First-principles data

Formula; Space group; System; Theory; Remark; Result
Y3Al5O12 garnet; -; point defect Ta_{i}; r²SCAN; -; "Bader charge on Ta for defect charge state q = +5 2.95 e; Bader charge on Ta for defect charge state q = +4 2.53 e; Bader charge on Ta for defect charge state q = +3 1.96 e; Bader charge on Ta for defect charge state q = +2 1.36 e; Bader charge on Ta for defect charge state q = -1 1.39 e"
monoclinic ordered In0.125Al0.875N; Cm; point defect Ta_{In}, alloy with ordered site occupancies; r²SCAN; -; "Bader charge on Ta for defect charge state q = +2 2.54 e; Bader charge on Ta for defect charge state q = +1 2.17 e; Bader charge on Ta for defect charge state q = 0 1.78 e"
wurtzite GaN; P63mc; interstitial Ta; r²SCAN; -; "Bader charge on Ta for defect charge state q = +5 2.46 e; Bader charge on Ta for defect charge state q = +1 1.64 e"
cristobalite-like GeSe2; I-42d; point defect Ta_{Ge}; r2SCAN+rVV10; -; "Bader charge on Ta for defect charge state q = +1 1.84 e; Bader charge on Ta for defect charge state q = 0 1.71 e; Bader charge on Ta for defect charge state q = -1 1.85 e; Bader charge on Ta for defect charge state q = -2 1.73 e"
molybdenite (MoS2); P63/mmc; point defect Ta_{i}; r2SCAN+rVV10; this charge state isn't settled; "Bader charge on Ta for defect charge state q = +1 1.62 e; Bader charge on Ta for defect charge state q = 0 1.71 e"
tetragonal BaTiO3; P4mm; point defect Ta_{Ba}; r²SCAN; the perfect host is probably unstable at 0 K; Bader charge on Ta for defect charge state q = +3 2.97 e
4H-SiC; P63mc; point defect Ta_{i}; r²SCAN; this charge state isn't settled; "Bader charge on Ta for defect charge state q = +3 1.36 e; Bader charge on Ta for defect charge state q = +1 0.70 e"
2H-WSe2; P63/mmc; interstitial Ta; r2SCAN+rVV10; -; "Bader charge on Ta for defect charge state q = +3 1.60 e; Bader charge on Ta for defect charge state q = +2 1.35 e; Bader charge on Ta for defect charge state q = 0 1.16 e; Bader charge on Ta for defect charge state q = -2 1.18 e"